Simulation summary

Crystal  Space group  Case  Theory  Remark  Workfunction [eV]  measured
(0 0 1)-oriented Nb1 Pd1 Si1 surface  Pnma, orthorhombic  11.2 Å thick film  GGA-PBE  -  4.23  -
(0 0 1)-oriented ordered In0.5Ga0.5Bi surface  P-4m2, tetragonal  19.2 Å thick film  GGA-PBEsol  -  4.32  -
(0 1 0)-oriented O2 V1 surface  Pnma, orthorhombic  3.8 Å thick film  GGA-PBEsol  -  4.92  O2 V1 (P21/c): work function = 4.81 eV
CoNi3Si2  P21/m  (010) surface, 5.5 Å film  GGA-PBEsol  -  5.01  -
GeSi4C  P3m1  (11-20) surface, 7.2 Å film  GGA-PBE  -  4.67  -
As1 B1  -  Ge substituting for As (GeAs) in a sheet, 1/16 substitution  PBE+D3  -  4.91  -
NbSe2  -  As substituting for Se in a sheet, under -0.75% of biaxial strain in its plane, 12.5% As  GGA-PBE  -  5.37  -
(1 1 1)-oriented L12 ZnPt3 surface  Pm-3m, cubic  9.1 Å thick film  RPBE  -  5.02  -
Sb  -  (0001) slab, thickness of about 15 Å, with substitution of the outermost Sb by Sn  GGA-PBEsol  doubtful  4.60  -
TiVO4  Cmmm  (010) surface, 13.0 Å film  BLYP  -  5.02  -
L10 NiFe  P4/mmm  (101) surface, 8.2 Å film  DFT-LDA  -  5.04  -
(3 1 1)-oriented Al surface  -  8.5 Å thick film  r2SCAN+D3(BJ)  -  4.24  Al (Fm-3m): work function = 4.1 eV (metal in Al-SiO2-Si contact)
Cu3 Sb1  -  (100) slab, ~9 Å thick  optB88-vdW  -  4.59  -
(11-20)-oriented N2 W1 surface  P6_3/mmc, hexagonal  4.4 Å thick film  GGA-PBE  -  3.78  -
Ga  Cmce  (010) surface, 7.7 Å film  DFT-LDA  -  4.41  Ga (orthorhombic, Cmce): work function = 4.2 eV
(1 1 0)-oriented B4 Os1 Ru1 surface  Pmm2, orthorhombic  4.9 Å thick film  GGA-PBEsol  -  5.42  -
Mo  -  (110) film, about 9 Å thick  WC  -  4.72  -
W3Ni  Pm-3m  (111) surface, 4.5 Å film  GGA-PBEsol  -  4.79  -
(0 0 1)-oriented MnP-type NiSi surface  Pnma, orthorhombic  8.3 Å thick film  GGA-PBE  -  4.25  NiSi (Pnma): work function = 4.82 eV
Fe1 Rh1  -  (110) slab, ~10 Å thick  GGA-PBEsol  -  4.91  -
(0 0 1)-oriented rock salt ZrN surface  Fm-3m, cubic  9.2 Å thick film  GGA-PBE  -  2.18  ZrN (Fm-3m): work function = 3.9 eV
(0 1 0)-oriented ordered CaSn0.5Ge0.5 surface  Amm2, orthorhombic  7.0 Å thick film  r²SCAN  -  3.47  -
PtPdSi2  P21/m  (010) surface, 3.6 Å film  GGA-PBE  -  4.91  -
La3 Mg1  -  (111) slab, ~12 Å thick  GGA-PBEsol  -  3.19  -